DFT results

Crystal & Symmetry & System & Theory & E_surf [J m-2] \\
\hline
orthorhombic Ti-Mo-Pt compound Ti3MoPt & Cmcm, #63 & (001) surface plane, 4.4 Å film & DFT-PBEsol & 2.28 \\